Computed values

| Compound | Space group | Case | Method | Remark | Result |
|---|---|---|---|---|---|
| Ir(111) with adsorbed CF3C(O)O | - | - | r2SCAN+rVV10//rev-vdW-DF2 | the same calculation in rev-vdW-DF2 missed its lab check | E_f (vs. H2O(g), CH4(g), HF(g), H2(g)) 3.84 eV |
| Mo(cyclo[CCHCHCHCHCH]) adsorbed on Mo(111) | - | - | r2SCAN+rVV10//rev-vdW-DF2 | the same calculation in rev-vdW-DF2 missed its lab check | E_form (ref. Mo(s), CH4(g), H2(g)) 5.20 eV |
| adsorbed Al(C2H5)3F on Al/Ir-terminated IrAl(110) | - | - | rev-vdW-DF2 | this method missed its lab check; a bond is so stretched that an adsorbate may be little more than its pieces | E_form using solid Al and CH4, HF and H2 gases as references 1.07 eV |
| O-site F dopant in a-InGaZnO4 | - | nearest neighbors of the original O atom: Ga (1.85 Å), Zn (2.05 Å), In (2.16 Å), In (2.55 Å), EF = EC, vs. ½F2 and ½O2 | r²SCAN | a learned potential made the glass; not checked against measurements; one site in one model; in a larger cell the conduction band may take its electrons | formation energy in charge state -1 0.65 eV |
| SiCl2N(C(CH3)(NCH(CH3)2))(CH(CH3)2) on a CoSi(100) surface with Co and Si atoms in its terminating layer | - | - | rev-vdW-DF2 | this method missed its lab check | formation energy relative to CH4(g), NH3(g), SiH4(g), HCl(g) and H2(g) 2.19 eV |
| (N2)_i in a-GaZnO (Ga:Zn = 1:1) | - | EF = EC, N2 gas reference, site bordering a void, molecular N2 for q = 0, one N without metal bonds, the other with N–Zn bond length 2.21 Å | HSE06 | a learned potential made the glass; not checked against measurements; without dispersion; one site in one model | formation energy in charge state 0 0.96 eV |
| an O vacancy in amorphous In-Zn oxide (In:Zn = 1:1) | - | mean over sites, Fermi level at the conduction band minimum, against ½O2 | HSE06 | a learned potential made the glass; not checked against measurements | formation energy in charge state +2 2.55 eV |
| star-C4 adsorbed on Al-terminated Al3Ti(110) | - | star-C4: three bare carbon atoms around a fourth | RPBE//rev-vdW-DF2 | the same calculation in rev-vdW-DF2 missed its lab check | energy of formation from CH4(g) and H2(g) 8.72 eV |
| Ta(NH2) adsorbed on the N-terminated (10-11) surface of ε-TaN | - | - | RPBE//rev-vdW-DF2 | the same calculation in rev-vdW-DF2 missed its lab check | E_form (ref. Ta(s), NH3(g), H2(g)) 0.01 eV |
| oxygen vacancy near the HfO2/Si(001) interface | - | 6.6 Å into the amorphous HfO2 from interface 2, the lower (001) face of Si against HfO2, at a site bonded to 3 Hf, Fermi level at the VBM of Si, against O2 molecules | HISS | one site in one model; not checked against measurements | defect formation energy in charge state +1 5.25 eV; defect formation energy in charge state 0 6.57 eV |
| Pt(111) with adsorbed CH2C(C)O | - | - | optB88-vdW//rev-vdW-DF2 | the same calculation in rev-vdW-DF2 missed its lab check | ΔEf (vs. CH4(g), H2O(g), H2(g)) 3.84 eV |
| Cl on O's site in amorphous In-Zn oxide (In:Zn = 2:1) | - | at an O site originally bonded to In at 2.07 Å, In at 2.15 Å, In at 2.23 Å, In at 2.52 Å, Fermi level at the conduction band minimum, against ½Cl2 and ½O2 | r²SCAN | a learned potential made the glass; not checked against measurements; one site in one model; includes a lasting rearrangement of the glass | formation energy in charge state +1 0.65 eV |
| HfC (hafnium carbide) | No. 225 | neutral carbon vacancy (V_C) | RPBE on r2SCAN geometries | not checked against measurements | defect formation energy with the carbon chemical potential set to diamond 1.12 eV |
| AlH(N(CH3)2) adsorbed on Al-terminated Al3Ta(110) | - | - | RPBE//rev-vdW-DF2 | the same calculation in rev-vdW-DF2 missed its lab check | E_form using solid Al and CH4, NH3 and H2 gases as references 1.68 eV |
| SiClOC(CH3)(CHC(CH3)(O)) adsorbed on Sc/Si-terminated ScSi(010) (axes c < a < b) | - | - | rev-vdW-DF2 | this method missed its lab check; the program warned about an electronic state | formation energy relative to CH4(g), H2O(g), SiH4(g), HCl(g) and H2(g) 0.67 eV |
| O-site N dopant in a-Ga2O3 | - | O site, d(Ga–O) = 1.85, 1.85, 1.96 Å in the defect-free cell, EF = E_CBM, chemical potentials from ½N2 and ½O2 | HISS | a learned potential made the glass; not checked against measurements, and a related check on crystals missed; one site in one model | formation energy in charge state +1 7.31 eV; formation energy in charge state -1 3.61 eV |